Calculated properties

Compound & Symmetry & System & Method & Remark & Result \\
\hline
Ni4Co8Pd3Pt & P3m1 & - & PET-OMat-S (machine-learned potential) & - & elastic Debye temperature 411.9 K \\
MoSeTe & No. 44 & isolated sheet, 1L & LDA & doubtful: it includes the strain energy of another functional's geometry & formation energy -0.44 eV per atom \\
CaMgIn & Pnma & (001) surface, 4.4 Å film & AM05 & - & work function 2.42 eV \\
Cd$_{5}$MgTe$_{6}$ & No. 115 & neutral Mg on the Cd site (site 1 of 3), simulation box of 24 atoms & DD-r2SCANH & - & calculated widest gap near the Fermi level 2.224 eV; calculated gap between filled and empty levels 2.224 eV \\
Rb2KCu3P2 & R-3m, rhombohedral & - & WC & - & calculated band gap 1.30 eV \\
ordered HfSe$_{0.5}$Te$_{1.5}$ & No. 6 & isolated sheet, 1L & HSE06+D3(BJ) & doubtful & calculated smallest direct gap 0.370 eV \\
LaBiRu2O6 & R3 & - & HISS & doubtful: the average over energy may be far from the value at the Fermi level itself, and can even change the other way & density of states within about 0.4 eV of the Fermi level 0.279 states/eV per atom \\
Nb12Pd3In & Pmmm & neutral Pd vacancy (site 1 of 2), 32-atom cell, from the pure elements & r²SCAN & - & formation energy 3.85 eV \\
Ga$_{2}$ZnIr$_{4}$Fe & No. 123 & - & HSE06 & - & largest spin moment on one atom 3.653 μB \\
CoLaSr (100) & No. 63 & film 7.8 angstroms in thickness & r²SCAN & - & mean distance to the nearest neighbour 2.872 Å; distance between the film's outermost nuclei 7.436 Å; shortest distance between two atoms 2.251 Å \\
Al$_{2}$NiPt & No. 119 & Ag on the Pt site, 1-in-9 replacement & HSE06 & - & density of states within about 0.4 eV of the Fermi level 0.169 states/eV per atom \\
TiCuGe (100) & No. 139 & film 10.8 angstroms in thickness & GGA-PBEsol & - & surface energy 2.29 J/m² \\